Calculated properties

Formula & Symmetry & Theory & Result \\
\hline
Pt2AgCuAl6 & P3m1 & r2SCAN meta-GGA & density 7.526 g/cm³; mean distance to the nearest neighbour 2.507 Å; lattice constant a 4.228 Å; lattice constant c 10.31 Å; mean distance from the Pt site to its 11 nearest neighbours 2.699 Å \\
C4N5Te3 & P-1 & r2SCAN+D3(BJ) & density 4.227 g/cm³; mean distance to the nearest neighbour 1.536 Å; lattice constant a 4.396 Å; lattice constant b 9.085 Å; lattice constant c 10.21 Å; mean distance from the Te site to its 2 nearest neighbours 2.025 Å \\